Simulation summary

r2SCAN predicts that CaFe2O4-type BaGd₂O₄ (at T = 600 K) has a median heat-carrier MFP of 12 nm, a median group velocity of heat-carrying phonons of 2.4 km s⁻¹ and a median relaxation time of heat-carrying phonons of 4.7 ps.